| compound | space group | theory | volume [Å^3/atom] |
|---|---|---|---|
| Al4Cu2Ni | R3m, no. 160 | GGA-PBE | 14.1 |